First-principles data

fluorite-type PtAl2, sheared by +1.12% between the [001] and [110] axes by PET-MAD-S 1.6 (machine-learned potential) (remark: without LO-TO splitting) -> highest zone-center phonon frequency 285 cm-1
Mg2BiS (R-3m) by SevenNet-l3i5 (machine-learned potential) (remark: without LO-TO splitting) -> highest zone-center phonon frequency 264 cm-1
CaZrHf2O7 (C2) by hybrid DFT (HSE06) (remark: without LO-TO splitting) -> highest zone-center phonon frequency 852 cm-1
Ni7Ge (Fm-3m) by hybrid DFT (HSE06) (remark: doubtful; without LO-TO splitting) -> highest zone-center phonon frequency 298 cm-1